Calculated properties

With DFT (r2SCAN), we obtain for HgCd4O5 (space group C2/m) a volume-specific absorption cross-section σ_abs/V of a small sphere in H₂O (400–700 nm) of 8.1 μm²/μm³ and a volume-specific absorption cross-section σ_abs/V of a small sphere in H₂O (700–1350 nm) of 1.0 μm²/μm³.